First-principles data

Calculations on a neutral Fe vacancy in FeLaGe2 (space group P-1, No. 2) with r2SCAN meta-GGA yield a M_tot(with vacancy) − M_tot(pristine) of 2.59 μ_B.